First-principles data

Sn2ZnO3 [Pmmn] | HISS | electron effective mass m*: 0.40 m_e
Ca₃LaPt₈ [No. 156], neutral calcium vacancy defect (VCa) (next to 4 Ca and 12 Pt), 36-atom supercell, elemental reference states | DFT (PBEsol) | E_f: 2.58 eV